Computed values

[r²SCAN with a full core hole] InGaZnO4 with an amorphous structure, random O atom, pristine (remark: such values missed their lab check; a learned potential made the glass): centroid of the O K-edge absorption (over 528 to 548 eV, with 1 eV broadening, calibrated to ZnO's measured peak, mean over the 11 sites where it's bonded to 1 In, 1 Ga and 1 Zn) = 538.55 eV, centroid of the O K-edge absorption (over 528 to 548 eV, with 1 eV broadening, calibrated to ZnO's measured peak, mean over the 7 sites where it's bonded to 1 In, 1 Ga and 2 Zn) = 538.58 eV